Simulation summary

Task: estimate the r²SCAN+rVV10 result for C11H12O3 (C2).
Answer: average Bader volume of C 9.0 Å^3, average Bader volume of H 5.9 Å^3 and average Bader volume of O 16.2 Å^3

Task: estimate the r²SCAN result for Na₂UNpN₄ (P2/m, monoclinic).
Answer: number of electrons in occupied 6d states per U atom 1.9, DOS-weighted average of E − E_VBM over occupied U 6d states -3.81 eV, number of electrons in occupied 5f states per U atom 2.6, DOS-weighted average of E − E_VBM over occupied U 5f states -2.13 eV, number of electrons in occupied 6d states per Np atom 1.7 and DOS-weighted average of E − E_VBM over occupied Np 6d states -3.62 eV

Q: What does r²SCAN give for Ba₆NiPdAu₂ (R3, rhombohedral)?
A: The calculated fundamental gap including spin–orbit effects is 0.00 eV.

Task: estimate the r²SCAN result for CoRh5Al4 (P4/mmm).
Answer: cobalt site moment 2.28 μB

Task: estimate the HSE06 result for Na₃PaO₄ (Cmmm, orthorhombic).
Answer: calculated energy gap 4.99 eV

Task: estimate the r²SCAN result for Mn₃GeN (Pm-3m, cubic).
Answer: number of electrons in occupied 2p states per N atom 4.4 and occupied N 2p band center relative to the Fermi level -6.11 eV

Q: What does r²SCAN give for Ta3NiAl2N (Fd-3m)?
A: The number of electrons in occupied 5d states per Ta atom is 3.9, the occupied Ta 5d band center relative to the Fermi level is -2.97 eV, the number of electrons in occupied 3d states per Ni atom is 8.9, the occupied Ni 3d band center relative to the Fermi level is -2.40 eV, the number of electrons in occupied 3p states per Al atom is 2.5 and the occupied Al 3p band center relative to the Fermi level is -3.73 eV.

Q: What does r²SCAN give for TlSrVO₄ (P2₁2₁2₁, orthorhombic)?
A: The energy above hull (E_hull) is 0.0 meV atom⁻¹, the cohesive energy (E_coh) is 5.43 eV per atom, the D_calc is 6.08 g/cm3 and the energy of formation including the spin-orbit interaction is -2.563 eV per atom.

Q: What does r²SCAN+U give for Sr4NiFe3O12 (Im-3m)?
A: The formation energy is -2.12 eV per atom.

Task: estimate the HSE06 result for Sr₅O(AsO₄)₃ (P6₃/m, hexagonal).
Answer: calculated energy gap 3.57 eV

Q: What does r²SCAN give for Zr₃Cu₉Al₂ (Immm, orthorhombic)?
A: The electronic density of states at the Fermi level N(E_F) is 0.63 per eV per atom.

Q: What does r²SCAN give for B2 PdCu (Pm-3m, cubic)?
A: The average net Bader charge per Pd atom is -0.26 e and the average net Bader charge per Cu atom is 0.26 e.

Q: What does r²SCAN give for YGaSi (P6₃/mmc, hexagonal)?
A: The CIE L* is 82, the color coordinate a* is 3, the CIELAB yellow-blue coordinate b* is 9 and the chroma C* is 9.

Q: What does HSE06 give for CsKMgF4 (I4mm)?
A: The calculated direct band gap is 8.25 eV and the calculated fundamental gap including spin–orbit effects is 7.92 eV.

Task: estimate the r²SCAN result for WRu₃ (I4/mmm, tetragonal).
Answer: real part ε_1 of the complex permittivity for 633 nm light -17 and imaginary permittivity ε″ at 633 nm 38

Task: estimate the r²SCAN result for PuOsB₄ (Cmmm, orthorhombic).
Answer: ħω_p 1.62 eV, root-mean-square Fermi velocity 1.71 ×10⁵ m/s, ρ_0λ product 40.9 ×10⁻¹⁶ Ω m², minimum unscreened plasma frequency 1.30 eV, maximum plasma frequency 1.76 eV and figure of merit ρλ along the optimal transport axis 27.0 ×10⁻¹⁶ Ω m²

Task: estimate the r²SCAN result for Ta₃ZnN (Cmcm, orthorhombic).
Answer: G-modulus 106 GPa, Young's modulus 278 GPa, Poisson ratio (ν) 0.31, D_calc 14.6 g/cm3, B 243 GPa and A^U 0.90

Q: What does r²SCAN give for Li₂PbBeO₄ (I-4, tetragonal)?
A: The average Bader volume of Li is 3.0 Å^3, the average Bader volume of Pb is 17.2 Å^3, the average Bader volume of Be is 1.4 Å^3 and the average Bader volume of O is 15.2 Å^3.

Q: What does r²SCAN give for Mo₂Co₃Si Laves phase?
A: The molybdenum electric field gradient (V_zz) is -6.22 ×10²¹ V/m², the (V_xx − V_yy)/V_zz at the Mo site is 0.03, the Mo quadrupolar coupling magnitude is 3.31 MHz, the highest Mo NQR frequency is 0.993 MHz, the cobalt electric field gradient (V_zz) is -3.88 ×10²¹ V/m² and the (V_xx − V_yy)/V_zz at the Co site is 0.11.

Task: estimate the r²SCAN result for PbTa₄O₁₁ (R32, rhombohedral).
Answer: Pugh's ratio B/G 4.22, longitudinal elastic wave velocity (v_l) 5.23 km/s, transverse wave speed c_T 2.22 km/s, average sound speed v_avg 2.51 km/s, Debye characteristic temperature 317 K and minimal lattice thermal conductivity (k_min) 0.97 W m-1 K-1

Q: What does r²SCAN+rVV10 give for C₁₆H₁₂CdN₁₀S₂ (P-1, triclinic)?
A: The stiffness matrix element C45 is -1.0 GPa, the stiffness matrix element C46 is 0.4 GPa and the stiffness matrix element C56 is 0.0 GPa.

Q: What does r²SCAN give for Hf₂Nb₂Ru (I4/mmm, tetragonal)?
A: The hafnium electric field gradient (V_zz) is -3.22 ×10²¹ V/m², the (V_xx − V_yy)/V_zz at the Hf site is 0.00, the Hf quadrupolar coupling magnitude is 263 MHz, the highest Hf NQR frequency is 56.3 MHz, the niobium electric field gradient (V_zz) is 4.44 ×10²¹ V/m² and the (V_xx − V_yy)/V_zz at the Nb site is 0.00.

Q: What does r²SCAN give for La2Ni2Pd5In (P4/mbm)?
A: The σ_abs/V for a small spherical nanoparticle in water at λ = 400–700 nm is 15 μm²/μm³ and the σ_abs/V for a small spherical nanoparticle in water at λ = 700–1350 nm is 4.6 μm²/μm³.

Q: What does r²SCAN give for Rh₆SiB₂ (Immm, orthorhombic)?
A: The reflectance at 450 nm is 58 %, the reflectance at 550 nm is 57 %, the reflectance at 633 nm is 57 % and the reflectance at 650 nm is 57 %.

Q: What does r²SCAN+U give for YCoFeO₅ (P2₁/c, monoclinic)?
A: The bulk modulus is 186 GPa.

Task: estimate the r²SCAN+rVV10 result for C₆H₈N₁₀O₁₀ (P-1, triclinic).
Answer: stiffness matrix element C11 60.0 GPa, stiffness matrix element C12 19.6 GPa, stiffness matrix element C13 27.8 GPa, stiffness matrix element C22 35.9 GPa, stiffness matrix element C23 13.5 GPa and stiffness matrix element C33 31.5 GPa

Task: estimate the HSE06 result for C17H18N2S2 (P-1).
Answer: calculated energy gap 4.17 eV

Q: What does r²SCAN give for MoPt₂Ge₂Si (Pmc2₁, orthorhombic)?
A: The interband imaginary permittivity ε″ at 0.5 eV is 17, the interband imaginary permittivity ε″ at 0.75 eV is 13, the interband imaginary permittivity ε″ at 1 eV is 11, the interband imaginary permittivity ε″ at 1.25 eV is 14, the interband imaginary permittivity ε″ at 1.5 eV is 17 and the interband imaginary permittivity ε″ at 2 eV is 19.

Task: estimate the r²SCAN+rVV10 result for Ta₅S₈ (C2/m, monoclinic).
Answer: density of states at the Fermi level with spin-orbit coupling 0.21 per eV per atom and SOC-corrected cohesive energy 6.13 eV per atom

Task: estimate the r²SCAN result for Sr2Ir5Si4 (Fmmm).
Answer: density of states at the Fermi level with spin-orbit coupling 0.39 per eV per atom

Task: estimate the r²SCAN result for In₂O(TeO₃)₂ (C2/c, monoclinic).
Answer: nearest-neighbour Te–O distance 1.87 angstrom and nearest-neighbour In–O distance 2.13 angstrom

Q: What does r²SCAN+rVV10 give for NaBa4Sb3O (I4/mcm)?
A: The number of electrons in occupied 5p states per Ba atom is 5.9, the DOS-weighted average of E − E_VBM over occupied Ba 5p states is -13.29 eV, the number of electrons in occupied 5s states per Sb atom is 1.8, the DOS-weighted average of E − E_VBM over occupied Sb 5s states is -8.26 eV, the number of electrons in occupied 5p states per Sb atom is 4.5 and the DOS-weighted average of E − E_VBM over occupied Sb 5p states is -1.39 eV.